Q: What does PBE0-D3(BJ)//ωB97X-D3(BJ) give for the gas-phase dissociative ionization e⁻ + SnMeBr2 → SnBr2 + CH3⁺ + 2 e⁻ (remark: not checked against measurements)?
A: The thermodynamic energy threshold E_thr at 0 K is 11.02 eV.

Q: What does PBEsol + Boltzmann transport give for NiAs-type BiNi (remark: the same calculation in r2SCAN missed its lab check)?
A: The ρ_a(295 K), phonon-limited is 8.42 μΩ·cm, the phonon-limited electrical resistivity along c at 295 K is 12.1 μΩ·cm and the directionally averaged electron-phonon resistivity at 295 K is 9.38 μΩ·cm.

Q: What does HISS give for a cobalt interstitial (Co(i)) in sapphire (Al2O3) (total magnetic moment 1 μB for q = 0 and 0 μB for q = -1) (remark: one charge is never the lowest (negative U); a lower electronic state was found; one vibration describes it poorly; such barriers missed their lab check, and real ones can be far lower)?
A: The classical electron trapping barrier from configuration-coordinate potential energy curves, defect charge 0 before capture is 0.40 eV and the non-radiative electron-capture barrier by Marcus theory, starting from charge state 0 is 0.09 eV.

Q: What does r2SCAN-D4/SMD//B3LYP-D4 give for the aqueous cleavage of the Al-N bond of Al(OH)2(H2O)-NHAl(OH)2(H2O) (a cluster model of AlN) by H2SO4 (3 further explicit waters, etchant at 1 mol/L, its parts already together, a path on which the metal first binds the new group) (remark: this method missed its lab check; the metal has fewer neighbors than in many solids, so may react far more easily than its film; the metal may hold too few waters; ωB97M-V's barriers on metals are below measured ones; forms with a further bridge, which can be much lower, were left out)?
A: The Gibbs free energy barrier at 25 °C (largest rise from the reactants or any preceding minimum) is 87.6 kJ/mol and the log10(k_Eyring/s⁻¹) per bond at 25 °C with 1 mol/L pre-associated etchant is -2.6.

Q: What does CCSD(T)//PBE0-D3(BJ) give for the gas-phase reaction cyclo[C(CHCH2)CHCHCHCHCH] → cyclo[C(CHCH)CHCHCHCHCH] + H (remark: not checked against measurements)?
A: The ΔH_298K of reaction is 463.2 kJ/mol.

Q: What does DFT-r2SCAN give for a near-interface C dangling bond (three C–Si back bonds) in polar-face 4H-SiC/SiO2 after H addition (0.9 Å into the 4H-SiC from its (000-1) carbon-face interface with SiO2 (interface 2)) (remark: one site in one model; a lower structure may be missing; the same calculation in HSE06 missed its lab check)?
A: The binding energy (positive if bound) relative to interstitial H 7.0 Å into the 4H-SiC (Fermi level at the VBM of 4H-SiC) is 3.07 eV, the binding energy (positive if bound) relative to interstitial H 7.0 Å into the 4H-SiC (Fermi level at mid-gap of 4H-SiC) is 4.37 eV and the binding energy (positive if bound) relative to interstitial H 7.0 Å into the 4H-SiC (Fermi level at the CBM of 4H-SiC) is 2.10 eV.

Task: estimate the ωB97M-V//ωB97X-D3(BJ) result for the dissociation of gas-phase MgBr(NH2)⁺ into Mg(NH2)⁺ and Br (remark: not checked against measurements).
Answer: ΔE of dissociation at 0 K 2.32 eV

Q: What does HSE06 on r2SCAN geometries give for a Zn atom (bonded to 5 O; 3.62 Å from the defect) at an O vacancy (charge +2; the missing O was bonded to 3 In and 1 Ga; nearest metals In at 2.2 Å, Ga at 2.4 Å, In at 2.4 Å, In at 2.6 Å and Ga at 3.4 Å) in amorphous InGaZnO4 (remark: such values missed their lab check; a learned potential made the glass)?
A: The electric quadrupole interaction constant C_Q(⁶⁷Zn) is 38.0 MHz.

Task: estimate the ωB97M-V/SMD//B3LYP-D4 result for Si-O bond breaking by H2SO4 in the water-solvated Si(OSiH3)2(CH3)-OSiH3 cluster model of a low-permittivity organosilicate (3 additional explicit water molecules, 1 M preassociated etchant, associative pathway) (remark: this method missed its lab check).
Answer: ΔG of the reactant complex vs. separated reactants (25 °C) 34.6 kJ/mol, ΔG at 25 °C from the separated reactants to the first transition state (Si–O bond formation with hydrogen transfer) 82.3 kJ/mol, free energy ΔG of the reaction intermediate referenced to infinitely separated reactants (adduct, 25 °C) 76.5 kJ/mol, relative Gibbs energy of TS2 (Si-O cleavage and H transfer, 25 °C, separated reactants = 0) 78.1 kJ/mol and Gibbs free energy change from the separated reactants to the product complex at 25 °C 33.0 kJ/mol

Task: estimate the RPBE//rev-vdW-DF2 result for Ru(chd) adsorbed on Ru(0001) precovered with 1.9 C6H6 per nm² (1.59 nm² cell, chd: 1,3-cyclohexadiene) (remark: the same calculation in rev-vdW-DF2 missed its lab check on clean surfaces).
Answer: formation energy w.r.t. Ru(s) + CH4(g) + H2(g) 8.14 eV

Q: What does HSE06+rVV10 on r2SCAN+rVV10 geometries give for single W atom on freestanding single-vacancy (SV) graphene, one C atom removed (remark: the same calculation in r2SCAN+rVV10 missed its lab check)?
A: The E_b at the lowest-energy site, relative to the free atom (positive = bound) is 8.56 eV, the relative energy of the permeation transition state (reference: isolated atom) is -4.22 eV, the energy of the most strongly bound site measured from the adatom state on the pristine sheet is -8.01 eV and the transition-state energy for passing through the sheet, relative to an adatom on the pristine sheet is -3.66 eV.

Q: What does DFT (LDA) give for AbA/CaC/AcA/CbC-stacked 4-layer WS2 (registry given bottom first, anions in caps) (remark: not checked against measurements)?
A: The lattice constant a (taken from the isolated layer and kept fixed) is 3.131 Å, the potential step (top vacuum minus bottom vacuum) is 0.0 mV and the OOP 2D polarization (positive when pointing up) is 0.000 pC/m.

Q: What does binary-encounter-Bethe (BEB) theory on Hartree-Fock orbitals with an ωB97M-V threshold give for gaseous SnBr3I (name: tribromoiodotin) (remark: not checked against measurements)?
A: The total electron impact ionisation cross-section at 12 eV is 0.850 Å², the total electron impact ionisation cross-section at 15 eV is 4.26 Å², the total electron impact ionisation cross-section at 20 eV is 9.61 Å², the total electron impact ionisation cross-section at 30 eV is 15.7 Å², the total electron impact ionisation cross-section at 50 eV is 19.5 Å² and the total electron impact ionisation cross-section at 70 eV is 19.5 Å².

Task: estimate the r2SCAN+rVV10 result for MeSO3H adsorbed on amorphous Si3N4 with 4.3 NH2 and 4.3 NH per nm² (coverage 0.86 per nm², intact) (remark: one small patch, and a learned potential made the glass; the surface is metastable, as it has a lower form; at best metastable, as a reacted form is lower in r2SCAN+rVV10).
Answer: surface distortion energy 0.13 eV, molecular deformation energy on adsorption 0.03 eV, interaction energy between the deformed adsorbate and the deformed surface -0.82 eV and dispersion component of the adsorption energy from the nonlocal correlation functional -0.30 eV

Q: What does r2SCAN-D4//ωB97X-D3(BJ) give for the appearance of F⁺ from gaseous GaF2 under electron impact (co-products: GaF + 2 e⁻) (remark: not checked against measurements)?
A: The thermodynamic energy threshold E_thr at 0 K is 20.62 eV.

Task: estimate the ωB97M(2) with measured sublimation enthalpies and rev-vdW-DF2's formation energy of the solid result for the reaction Sc(acac)3(g) + 3 [Al(CH3)2Cl]2(g) → Al3Sc(s) + 3 Al(acac)Cl2(g) + 4 CH3CCH(g) + 10 H2(g) (acac: acetylacetonate) (remark: the same calculation in ωB97M-V missed its lab check).
Answer: reaction enthalpy ΔH at T = 298 K 12.99 eV

Q: What does PBE0-D3(BJ) give for the gas-phase reaction As(nPr)3 → AsH(nPr)2 + propene (remark: not checked against measurements)?
A: The ΔH_298K for the reaction is 108.2 kJ/mol and the ΔS(298 K, 1 bar) for the reaction is 183 J/(mol K).

Q: What does r2SCAN on r2SCAN+rVV10 geometries give for a freestanding HfO2 membrane with (011) faces and 8 cation layers, derived from the polar oIII polymorph (Pca2_1) (c as the polar axis, uptake of 3 HCl per surface in a 37 Å² cell) (remark: not checked against measurements; includes the effect of the field from its faces' net charge; it may have no barrier to the lower form; rough, as the bare film leaves this phase; only metastable)?
A: The ΔE_ads per HCl vs. the bare slab (exothermic if negative) is -1.102 eV.

Q: What does r2SCAN-D4/SMD//B3LYP-D4 give for Si-O cleavage by aqueous acetic acid in a Si(OH)2F-OSiH3 cluster representing SiO2 (with 3 extra explicit water molecules and 1 M etchant, via an associative route) (remark: this method missed its lab check)?
A: The ΔG of the reactant complex vs. separated reactants (25 °C) is 8.8 kJ/mol, the ΔG of the first intermediate (adduct) vs. separated reactants at 25 °C is 40.3 kJ/mol, the ΔG of the second intermediate vs. separated reactants (adduct, 25 °C) is 62.4 kJ/mol, the Gibbs free energy change from the isolated reactants to transition state 3 (silicon–oxygen bond scission) at 25 °C is 73.3 kJ/mol and the Gibbs free energy change from the separated reactants to the product complex at 25 °C is 39.4 kJ/mol.

Task: estimate the DFT-HSE06 result for a carbon interstitial (C(i)) in quartz (SiO2) (space group P3_221) (charge +1, spin 1/2, about C1 symmetry, nucleus: O with 2 Si at 1.58 to 1.63 Å, 3.67 Å from the atom with the most spin) (remark: a lower, rearranged state exists).
Answer: ¹⁷O A_iso -13.6 MHz, ¹⁷O anisotropic hfi parameter (A∥ − a)/2 -3.31 MHz, eQV_zz/h at the ¹⁷O nucleus -4.80 MHz, EFG asymmetry parameter η 0.24, integrated spin magnetization in the atom's Voronoi volume 0.017 electrons and spin-up minus spin-down s occupation in the atom's PAW sphere 0.002 electrons

Q: What does r2SCAN+rVV10//rev-vdW-DF2 give for C2H2(ads) → CHC(ads) + H(ads) on θ-CuAl2(001) (Al termination, O precoverage 13.7 nm⁻²) (surface cell area 1.46 nm²) (remark: the same calculation in rev-vdW-DF2 missed its lab check on clean surfaces' barriers; the layer has a lower arrangement that the search missed; the surface itself rearranges; counts from the reactant's rearranged layer; may include a further rebuilding of the surface)?
A: The E_TS relative to the gas-phase reactant is 0.27 eV and the E_TS(covered) − E_TS(clean), both relative to the gas phase is 1.02 eV.

Task: estimate the HSE06 on r2SCAN geometries result for an O vacancy (charge +1; the missing O was bonded to 3 Ga; nearest metals Ga at 1.8 Å, Ga at 1.8 Å, Ga at 2.4 Å, Ga at 3.3 Å and Zn at 3.4 Å) in amorphous In-Ga-Zn oxide (In:Ga:Zn = 1:2:1) (remark: not checked against measurements; a learned potential made the glass; this form is never the stable one in HSE06).
Answer: square root of the second central moment of the full EPR spectrum due to In, Ga and H hyperfine interactions 52.6 mT, rms EPR linewidth ΔB_rms (whole pattern, In, Ga and H hyperfine structure, top-contributing nucleus left out) 19.9 mT and effective fraction of the ~170-atom cell over which the spin is delocalised (participation ratio) 0.041

Task: estimate the PBE0-D3(BJ)/SMD//B3LYP-D4 result for the NH3-mediated splitting of the Al–O bond in the Al(OH)2(H2O)-OSi(OH)3 cluster model of aluminum silicate in aqueous media (microsolvated by 3 extra waters, 1 mol/L etchant, metal binds the entering ligand first) (remark: this method missed its lab check; the change with temperature is unreliable; the metal has fewer neighbors than in many solids, so may react far more easily than its film; the metal may hold too few waters; ωB97M-V's barriers on metals are below measured ones; forms with a further bridge, which can be much lower, were left out).
Answer: common logarithm of the transition-state theory (TST) rate per bond per second in 1 molar etchant at 80 °C 4.2

Task: estimate the transition-state theory on optB88-vdW//r2SCAN+rVV10 result for the reaction Ru(PhEt)(Et-chd) → Ru(PhEt)* + Et-chd (Ru(PhEt)(Et-chd) = (1-ethyl-1,4-cyclohexadiene)(ethylbenzene)ruthenium) on Si(100)-(2×1) with two H per dimer, one on each dimer atom (at a gas pressure of 10 Pa, in a 1.18 nm² simulation cell) (remark: r2SCAN+rVV10 missed its lab check on sticking probabilities; a lower path may exist; from a constrained structure, not a true saddle; with estimated vibrations).
Answer: Arrhenius activation energy of the reaction from the adsorbed state at 250 °C 0.36 eV, decadic logarithm of the rate coefficient in s⁻¹ for reaction out of the adsorbed state at 250 °C 7.0 and log10 of the reaction probability per surface collision at 250 °C -4.0

Q: What does HSE06 ΔSCF on r2SCAN+rVV10 geometries give for a surface Zr atom (bonded to 6 O, and to N of the adsorbate; 1.2 Å below the adsorbate-free surface's top heavy atom) beside intact adsorbed SiMe3(NHSiMe3) on hydroxylated monoclinic ZrO2(-111) surface (4.5 bridging OH/nm²) (surface coverage 0.75 nm⁻²) (remark: its lab check passed, but had no case like this; a bond of the surface opens; less sure for a transition metal in a compound)?
A: The Zr 3d5/2 core-level shift with respect to the substrate line is 0.27 eV.

Task: estimate the DFT-r2SCAN result for an O atom (bonded to 1 In and 2 Ga; 3.63 Å from the defect) at interstitial H (charge +1; as a hydroxyl; nearest metals Ga at 2.4 Å, In at 2.5 Å, Ga at 2.6 Å, In at 2.7 Å and Ga at 2.8 Å) in a-InGaO (In:Ga = 1:2) (remark: not checked against measurements; a learned potential made the glass; without the cell's charged background, about 0.2 eV higher per unit of positive charge; with the core hole its sign may differ).
Answer: initial-state O 1s core-level binding energy shift relative to the O average in the defect-free film -0.63 eV and initial-state contribution to the O 1s binding energy shift, referenced to the same atom with no defect present 0.03 eV

Q: What does detailed balance with unit sticking on optB88-vdW//rev-vdW-DF2 give for CF2O/W(110) (remark: the same calculation in rev-vdW-DF2 missed its lab check on binding energies; some starts fell apart, so it may be short-lived)?
A: The desorption rate constant at 200 °C, log10(k/s⁻¹) is 2.5, the desorption rate constant at 300 °C, log10(k/s⁻¹) is 5.0 and the desorption rate constant at 400 °C, log10(k/s⁻¹) is 6.7.

Q: What does transition-state theory on PBE0-D3(BJ)//ωB97M-V give for the gas-phase reaction W(NtBu)2(OtBu)2 → W(NtBu)2(OH)(OtBu) + Me2C=CH2 (remark: not checked against measurements)?
A: The base-10 logarithm of the high-pressure limiting rate constant (in s⁻¹) at 200 °C is -9.4, the base-10 logarithm of the high-pressure limiting rate constant (in s⁻¹) at 300 °C is -5.3 and the base-10 logarithm of the high-pressure limiting rate constant (in s⁻¹) at 400 °C is -2.4.

Task: estimate the r2SCAN+rVV10 result for a coherent epitaxial Ni layer on an fcc Co(111) substrate (2 ML coverage).
Answer: Φ 4.94 eV, nearest-neighbor distance from the first layer to substrate Co 2.46 Å, Bader atomic charge averaged over the first layer -0.03 e, magnitude of the topmost atomic layer's Hirshfeld magnetic moment per atom (spin only) 0.80 Bohr magnetons and top-layer ε_d relative to E_F -1.79 eV

Q: What does LAK on r2SCAN geometries give for an In atom (neighbours O at 2.08, 2.11, 2.13 and 2.16 Å; nearest metal Zn at 3.13 Å; 2.22 Å from the defect) with the most spin in its sphere at an O vacancy (charge +1; the missing O was bonded to 3 In and 1 Ga; nearest metals Ga at 1.7 Å, In at 2.2 Å, In at 2.5 Å, In at 2.9 Å and In at 3.4 Å) in amorphous phase of In-Ga-Zn-O with 3:1:1 cation stoichiometry (remark: a learned potential made the glass; this form is never the stable one in HSE06)?
A: The s-like net spin within the atom's PAW radius is 0.067 electrons, the p contribution to the atom's net spin in its projector augmented-wave (PAW) sphere is 0.064 electrons and the local d spin magnetization in the PAW sphere is 0.009 electrons.

Q: What does optB88-vdW//rev-vdW-DF2 give for Sc(cyclo[CCHCHCHCH])Cp2 adsorbed on Sc/Si-terminated ScSi(010) (axes c < a < b) (remark: the same calculation in rev-vdW-DF2 missed its lab check)?
A: The formation energy w.r.t. Sc(s) + CH4(g) + H2(g) is 11.99 eV.

Task: estimate the r2SCAN ΔSCF on r2SCAN+rVV10 geometries result for an N atom (in C8H26N4Zr; bonded to 2 C and Zr; one of 2 alike) of reacted Zr(NMe2)4 (turned into C8H26N4Zr (with H2 from the slab, on O)) on 4H-SiC(0001):OH (all top Si atoms singly terminated) (surface coverage 1.02 nm⁻²) (remark: its lab check passed, but had no case like this; an idealized termination; other products may be lower).
Answer: N 1s XPS binding energy referred to the vacuum level of the surface before adsorption and calibrated to a single measured peak 402.43 eV